Task: estimate the HISS result for rhombohedral SnCd₃Se₂Te₂ (space group #160).
Answer: calculated bandgap 0.00 eV

Q: What does DFT-HSE06 give for tetragonal HfFeGa₅ (space group #123) (remark: without LO-TO splitting)?
A: The maximum zone-center phonon frequency (no LO-TO splitting) is 304 cm-1.

Q: What does DFT-PBEsol give for LaZn2Ge2 (space group P-3m1)?
A: The electronic density of states near the Fermi level (within about 0.2 eV) is 0.475 states/eV per atom, the direction-averaged Drude plasma frequency is 4.894 eV, the ab-plane unscreened plasma frequency is 4.768 eV, the intraband plasma energy for polarisation parallel to the c axis is 5.137 eV, the direction-averaged ρλ is 13.84 10⁻¹⁶ Ω m² and the in-plane ρλ product is 14.49 10⁻¹⁶ Ω m².

Task: estimate the PET-OMAD-S (machine-learned potential) result for MgCdZnTe3 (space group R3m).
Answer: elastic constant C44 12.50 GPa, VRH Poisson's ratio 0.337, longitudinal wave velocity of the polycrystalline aggregate 3.422 km s⁻¹, polycrystalline shear wave velocity 1.696 km s⁻¹ and Debye temperature from elastic constants 178.8 K